Computed values

- HCl-adsorbed a-InGaZnO4 (6.0 HCl/nm², initially bare surface), removal of one surface atom as InCl3(g), A = 1.16 nm² per surface cell: r2SCAN+rVV10 (remark: not checked against measurements; a rebuilt layer, which a real surface needn't reach; an upper bound; one patch of a glass that a learned potential made) E_removal (easiest site found, any ligands from the surface) 3.97 eV
- SiGe in F-43m, recoiling Si atom, bonded to 4 Ge, 144-atom cell at 0 K, kicked along [-1 1 0.2], 43° from pointing at a bonded neighbour, on a line that passes 0.5 Å from the Si atom 3.9 Å ahead, one trajectory after a recoil of 11.9 eV: r2SCAN molecular dynamics PE at 36.31 fs, referenced to the perfect lattice 6.40 eV, PE at 55.95 fs, referenced to the perfect lattice 8.87 eV, PE at 83.05 fs, referenced to the perfect lattice 9.35 eV, PE at 122.8 fs, referenced to the perfect lattice 10.18 eV, PE at 187.38 fs, referenced to the perfect lattice 9.28 eV, PE at 276.81 fs, referenced to the perfect lattice 8.61 eV
- an interstitial O2 molecule in amorphous In-Ga-Zn oxide (In:Ga:Zn = 3:1:1), at a site beside a void where it rests at charge 0 as a triplet O2 molecule, with O bonded to no metal, and O bonded to no metal: HISS (remark: a learned potential made the glass; not checked against measurements, and a related check on crystals missed; one site in one model) charge-state transition level (2−/0) under the CBM 0.40 eV, charge-state transition level (−/0) under the CBM 0.20 eV, charge-state transition level (2−/−) under the CBM 0.59 eV
- gaseous Ir(CO)3, name: tricarbonyliridium: PBE0-D3(BJ)//ωB97X-D3(BJ) (remark: not checked against measurements) vertical ionization potential 8.08 eV, adiabatic ionization energy 7.77 eV, vertical electron affinity 1.90 eV, EA_adiab 2.59 eV, vertical electron detachment energy of the anion 3.34 eV
- first transition state in the aqueous cleavage of the Ti-O bond of Ti(OH)3-OSi(OH)3 (a cluster model of a silicate of Ti) by HF, 3 further explicit waters, etchant at 1 mol/L, a path on which the metal first binds the new group; at this point: Ti-F forms and H transfer: B3LYP-D4/C-PCM Ti-O bond distance (bond to the leaving group) 1.835 Å, imaginary frequency magnitude 62 cm^-1, forming Ti–F bond distance 3.078 Å, bond angle between the attacking and departing groups 80 deg
- the aqueous cleavage of the Si-O bond of Si(OH)2F-OSiH3 (a cluster model of SiO2) by acid hydrolysis with H3O⁺, 1 further explicit water, etchant at 1 mol/L, associative path: LC-ωPBE-D3(BJ)/SMD//B3LYP-D4 (remark: this method missed its lab check; with so few waters the separated reactants lie too high, so the etchant seems too reactive) Gibbs free energy of association of the separated reactants into the reactant complex at 25 °C 28.3 kJ mol⁻¹, relative Gibbs energy of the intermediate adduct (25 °C, separated reactants taken as zero) 78.1 kJ mol⁻¹, G_rel of the product complex (25 °C, reference: infinitely separated reactants) 54.1 kJ mol⁻¹
- non-crystalline In–Ga–Zn oxide with [In]:[Ga]:[Zn] = 4:1:1, O atom (neighbours Ga at 1.85 Å (which has 4 O), In at 2.16 Å (6 O), In at 2.16 Å (5 O); 2.09 Å from the defect) at an O vacancy (charge +2; the missing O was bonded to 2 In and 1 Ga; nearest metals In at 2.1 Å, In at 2.2 Å, Ga at 2.2 Å, In at 3.2 Å and In at 3.9 Å): r2SCAN with a full core hole (remark: such values missed their lab check; a learned potential made the glass) O K-edge XAS onset shift vs. the same atom in the defect-free structure -0.20 eV, O K-edge XANES centroid shift (same atom, with defect minus without) -0.14 eV
- ZrC in Fm-3m, interstitial hydrogen, P_H2 = 1 bar, solid solution only, compounds not considered: r2SCAN meta-GGA (remark: not checked against measurements) log₁₀ c_eq (dissolved H atoms per host atom, T = 100 °C) -12.3, log₁₀ c_eq (dissolved H atoms per host atom, T = 400 °C) -8.2, log₁₀ c_eq (dissolved H atoms per host atom, T = 800 °C) -6.3
- pair of neutral Ge and As atoms in vacuum, lowest state identified, atoms colliding head-on, vs. initial relative kinetic energy: scalar-relativistic PBE0 (remark: not checked against measurements) closest-approach distance at 1 eV 1.700 Å, closest-approach distance at 3 eV 1.631 Å, closest-approach distance at 10 eV 1.481 Å, closest-approach distance at 30 eV 1.276 Å, closest-approach distance at 100 eV 1.018 Å, closest-approach distance at 300 eV 0.803 Å
- c-BP, interstitial silicon, charge state +2, free-carrier scattering neglected, defect concentration 1 × 10²⁰ cm⁻³: PBEsol (partly with r2SCAN force constants) + T-matrix and Boltzmann transport (remark: the same calculation in r2SCAN missed its lab check on dopants that give free carriers; from a small supercell, whose images affect the defect strongly; the force constants are rough) lattice thermal conductivity κ_L at 200 K 326 W/(m K), lattice thermal conductivity κ_L at 400 K 145 W/(m K), lattice thermal conductivity κ_L at 600 K 101 W/(m K)
- amorphous HfO2 with 6.7 OH per 100 Å² of surface, reaction O-H* + HfCl4 → O-HfCl3* + HCl at a full inhibitor layer of ethanethiol (bound by EtSH + OH* → C2H5S* + H2O; 3.3 per nm²), less one molecule per cell,, slab cell with a surface area of 1.19 nm²: ωB97M-V//r2SCAN+rVV10 (remark: not checked against measurements; one patch of a glass that a learned potential made) E_TS relative to the separated reactants -0.54 eV, E_a from the adsorbed state 1.80 eV, inhibitor-induced shift in transition-state energy (inhibited minus uninhibited surface, each at its best site) 1.06 eV, ΔE, separated reactants → separated products -0.53 eV
- GaAs in F-43m, constant hydrostatic P = −2 GPa, (111)[11-2] shear, other σ_ij relaxed, stress and strain referenced to the state under P alone: RPBE τ_true(γ = 21%) 4.56 GPa, τ_true(γ = 24.5%) 4.93 GPa, τ_true(γ = 28%) 5.21 GPa, τ_true(γ = 31.5%) 5.37 GPa, τ_true(γ = 35%) 5.41 GPa, τ_true(γ = 38.5%) 5.40 GPa
- reaction NH3* → NH2* + H* on Ru(0001) precovered with 2.0 tmm per nm², 1.02 nm² cell, tmm: trimethylenemethane: r2SCAN+rVV10//rev-vdW-DF2 (remark: the same calculation in rev-vdW-DF2 missed its lab check on clean surfaces' barriers; any barrier to entering the layer is left out) apparent activation barrier, referenced to the gas-phase reactant 0.15 eV
- a free-standing (110) film of 8 cation layers cut from polar orthorhombic (Pca21) Hf0.5Zr0.5O2, polar axis c, Hf and Zr in alternate planes, with 1 × (O replaced by 2 F) on each face per 37 Å² cell: r2SCAN+rVV10 (remark: not checked against measurements) mean QTAIM charge of the cations in cation plane 1 from the surface (top and bottom averaged) 2.67 e, mean QTAIM charge of the cations in cation plane 2 from the surface (top and bottom averaged) 2.67 e, mean QTAIM charge of the cations in cation plane 3 from the surface (top and bottom averaged) 2.67 e, mean QTAIM charge of the cations in cation plane 4 from the surface (top and bottom averaged) 2.67 e
- amorphous In-Ga-Zn oxide (In:Ga:Zn = 2:1:1), O atom (bonded to 1 In and 2 Ga; 3.34 Å from the defect) at an O vacancy holding one H (charge +1; as H on metal; the missing O was bonded to 1 In, 1 Ga and 1 Zn; nearest metals Ga at 1.8 Å, In at 2.3 Å, Zn at 2.6 Å, Ga at 3.3 Å and Zn at 3.5 Å): r2SCAN meta-GGA (remark: not checked against measurements; a learned potential made the glass; without the cell's charged background, about 0.2 eV higher per unit of positive charge; with the core hole its sign may differ) initial-state ΔBE(O 1s) vs. the O mean in the defect-free film 0.46 eV, initial-state chemical shift of the O 1s XPS binding energy from the same atom's defect-free value 0.05 eV
- reaction Al(C2H5)(EtCp)* → Al(EtCp)* + C2H5* on Al/Ir-terminated IrAl(110): harmonic transition-state theory on optB88-vdW//rev-vdW-DF2 (remark: the same calculation in rev-vdW-DF2 missed its lab check on barriers; a much lower path may exist; no saddle was found on the path) log10 of the forward rate constant in s⁻¹ at 200 °C 4.5, log10 of the forward rate constant in s⁻¹ at 300 °C 6.3, log10 of the forward rate constant in s⁻¹ at 400 °C 7.6, log10 of the reverse rate constant in s⁻¹ at 300 °C, per site at unit coverages 5.4
- La_Hf substitutional defect in the Pt(111)/m-HfO2(010)/Pt(111) heterostructure, interface 2, m-HfO2 side, 10.5 Å from the electrode's surface plane, site bonded to 7 O, 9.4×10¹³ /cm²: r2SCAN meta-GGA (remark: one site in one model; not checked against measurements) defect formation energy with E_F fixed at the electrode's Fermi level and bulk dhcp La and hcp Hf as reservoirs 2.19 eV
- HCl adsorbed on Rh(111) with an Cl precoverage of 4.0 nm⁻², lateral cell area: 1.01 nm²: rev-vdW-DF2 (remark: this method missed its lab check on clean surfaces; an adsorbed state may be short-lived) E_ads (negative if bound) -0.31 eV, weakening of adsorption relative to the clean surface (positive if weaker) 0.02 eV
- gas-phase dissociative electron attachment e⁻ + Si(nPr)F3 → Si(nPr)F2 + F⁻: B2GP-PLYP-D3(BJ)//ωB97X-D3(BJ) (remark: not checked against measurements) E_th (thermochemical, 0 K) 3.64 eV
- SiO2 on Si(110), Si atom (bonded to 1 O at 1.68 Å and 3 Si at 2.30 to 2.33 Å; 3.9 Å from the defect's centre; 1.1 Å into the Si from the interface) at a Si vacancy (charge -1; spin moment 1 μB; 1.0 Å into the Si from the interface) in a stack: PBEsol ΔSCF on HSE06 geometries (remark: atoms' shifts narrowly missed their lab check; one small model of the interface; the mean of any spin-split line; the frozen core made Si's shifts 12% too large in test molecules) silicon 2p core-electron binding energy relative to its average inside the Si with the defect absent 0.16 eV
- Ta in Im-3m, shear plane (110), shear direction [001], remaining stresses zero: r2SCAN meta-GGA (remark: past the first instability in r2SCAN) shear-induced dilatation at 38.5% shear strain 5.3 %
- bare Cu(111), full inhibitor layer of butylamine (bound by BuNH2 → C4H10N* + ½ H2), 1.48 nm² cell, 6.1 molecules per nm²: optB88-vdW//r2SCAN+rVV10 (remark: r2SCAN+rVV10 missed its lab check on layers' densities and losses; the full layer is unfavourable at 200 °C and 100 Pa) mean reaction energy per molecule -0.30 eV, reaction energy of re-inserting the least stable molecule into the layer -0.59 eV
- the aqueous cleavage of the Ga-O bond of Ga(OH)F(H2O)-OGa(OH)2(H2O) (a cluster model of Ga2O3) by HF2⁻, 3 further explicit waters, etchant at 1 mol/L, a path on which the metal first binds the new group: r2SCAN-D4/SMD//B3LYP-D4 (remark: this method missed its lab check; the change with temperature is unreliable; the metal has fewer neighbors than in many solids, so may react far more easily than its film; the metal may hold too few waters; ωB97M-V's barriers on metals are below measured ones; forms with a further bridge, which can be much lower, were left out) base-10 logarithm of the per-bond Eyring rate in s⁻¹ at 80 °C and an etchant concentration of 1 mol L⁻¹ 7.9
- cubic (B1) Al0.67Sc0.33N with 4.17% cation-site Ca and 4.17% anion-site O substitution, no applied stress, one SQS realization with cell contents Al30Sc16Ca2N46O2: r2SCAN+rVV10 mean atomic charge of Al from Bader analysis 2.52 e, mean atomic charge of Sc from Bader analysis 1.90 e, mean atomic charge of Ca from Bader analysis 1.39 e, mean atomic charge of N from Bader analysis -2.29 e, mean atomic charge of O from Bader analysis -1.63 e